Computed values

BiCo(PO4)2 (space group P-3m1, #164) by r2SCAN+U -> mean Co spin magnetic moment including the spin polarization it induces 4 μ_B
Pr2AuP2O (space group C2/m, #12) by r²SCAN -> optical absorption per unit volume of a small spherical particle in water between 400 and 700 nm 8.8 μm²/μm³, optical absorption per unit volume of a small spherical particle in water between 700 and 1350 nm 2.8 μm²/μm³
Rb3BaMn2F9 (space group P-3m1) by HSE -> computed lowest direct bandgap 4.75 eV
LiTl2InF6 (space group Fm-3m, #225) by r2SCAN + SOC -> SOC-corrected r2SCAN band gap 4.30 eV
HfZr5 (space group P6/mmm, #191) by r²SCAN -> average volume per atom 22.9 Å^3/atom
NaEuAlH6 (space group F-43m, #216) by r²SCAN -> Eu local moment 6.76 μ_B
La6Zn5Bi (space group Cmmm, #65) by r²SCAN -> spectral reflectance R(λ) at 450 nm 48 %, spectral reflectance R(λ) at 550 nm 61 %, spectral reflectance R(λ) at 633 nm 62 %, spectral reflectance R(λ) at 650 nm 61 %
Sc3MoB7 (space group Cmcm, #63) by r²SCAN -> average interband ε₂ between 800 and 2500 nm 28
YSGG garnet by r²SCAN -> computed lowest direct bandgap 4.38 eV
Ba2SrSi2 (space group P4/mbm, #127) by r²SCAN -> formation enthalpy -0.42 eV/atom
Hf3ZrC2 (space group R-3m) by r²SCAN (remark: metallic, and in good metals electrons carry most of the heat) -> K/G 2.06, P-wave velocity VP 4.56 km s⁻¹, vt 2.48 km s⁻¹, mean sound velocity vm 2.76 km s⁻¹, Debye temperature (ΘD) 323 K, κL,min 0.81 W m-1 K-1
Na2Ni2PaS4 (space group C2/m) by r²SCAN -> CBM effective mass 2.00 m0